First-principles data

Crystal	Case	Method	Remark	Mean bond length in cation layer 1 (counted from the polarization's positive face) [Å]	Mean bond length in cation layer 2 (counted from the polarization's positive face) [Å]	Mean bond length in cation layer 3 (counted from the polarization's positive face) [Å]	Mean bond length in cation layer 4 (counted from the polarization's positive face) [Å]	Mean bond length in cation layer 5 (counted from the polarization's positive face) [Å]	Mean bond length in cation layer 6 (counted from the polarization's positive face) [Å]
free-standing (111) slab of polar orthorhombic (Pca21) HfO2 with 6 cation layers	c as the polar axis, unpassivated	r2SCAN+rVV10	not checked against measurements	2.104	2.121	2.124	2.122	2.124	2.106